{"formula": "clean Ge(001)-(2×1) apart from the reaction site", "case": "reaction CH3* + H* → CH4(g) (recombinative desorption) at facing atoms of two dimer rows (Ge-CH3 and Ge-H), 2.56 nm² cell", "xc": "r2SCAN+rVV10", "C-H distance at the transition state (a bond that the reaction forms) [Å]": 1.63, "Ge-C distance at the transition state (a bond that the reaction breaks) [Å]": 2.50, "Ge-H distance at the transition state (a bond that the reaction breaks) [Å]": 1.71, "lower bound on the transition state's imaginary frequency [cm-1]": 1007}